| crystal | case | functional | remark | result |
|---|---|---|---|---|
| supported Au_3 cluster on θ-TaN(0001) terminated by a complete NH layer at the next N positions | lowest-lying isomer found, unreacted with the support | RPBE | the same calculation in r2SCAN+rVV10 missed its lab check; an idealized termination | Eb/n relative to isolated adatoms (positive = attractive) 0.72 eV; energy required to detach a single atom from the cluster onto the bare surface as an isolated adatom 1.21 eV; per-atom energy with the bulk metal as zero 0.97 eV; average energy per atom needed to remove all atoms of the cluster from the surface to vacuum as free atoms 1.48 eV |
| cluster of 5 Co atoms on Si(111) with each top Si atom bonded to one CH3 | lowest-lying isomer found, unreacted with the support | rev-vdW-DF2 | the same calculation in r2SCAN+rVV10 missed its lab check; an atom lies within the surface; may include a change of the surface itself; includes the cost of raising sunken adatoms to the surface; rests on an intact structure that is metastable against reacting with the surface | Eb/n relative to isolated adatoms (positive = attractive) -0.46 eV; energy required to detach a single atom from the cluster onto the bare surface as an isolated adatom -2.13 eV |
| Co2 adsorbed on CH3-terminated α-cristobalite SiO2(101) (4.9 Si-CH3/nm²) | lowest-lying isomer found, unreacted with the support | r2SCAN+rVV10 | this method missed its lab check; rests on an intact structure that is metastable against reacting with the surface | Eb/n relative to isolated adatoms (positive = attractive) 0.93 eV; energy required to detach a single atom from the cluster onto the bare surface as an isolated adatom 1.87 eV; average energy per atom needed to remove all atoms of the cluster from the surface to vacuum as free atoms 1.48 eV |
| Ag_4 on TiN(111) with the next N plane completely substituted by F | lowest-lying isomer found, unreacted with the support | DFT (PBEsol) | the same calculation in r2SCAN+rVV10 missed its lab check; a larger cell may hold a lower, longer shape; a cluster changed between flat and heaped in this method; an idealized termination; the flat form isn't level | Eb/n relative to isolated adatoms (positive = attractive) 1.34 eV; energy required to detach a single atom from the cluster onto the bare surface as an isolated adatom 2.04 eV; per-atom energy with the bulk metal as zero 1.70 eV; average energy per atom needed to remove all atoms of the cluster from the surface to vacuum as free atoms 1.39 eV; E_frag (2 + 2 atoms, fragments adsorbed) 1.43 eV |
| Sb_4 cluster on 1L-MoS2 | lowest-lying isomer found, unreacted with the support | r2SCAN+rVV10 | this method missed its lab check | Eb/n relative to isolated adatoms (positive = attractive) 2.14 eV; energy required to detach a single atom from the cluster onto the bare surface as an isolated adatom 3.55 eV; average energy per atom needed to remove all atoms of the cluster from the surface to vacuum as free atoms 2.41 eV; E_frag (2 + 2 atoms, fragments adsorbed) 3.31 eV |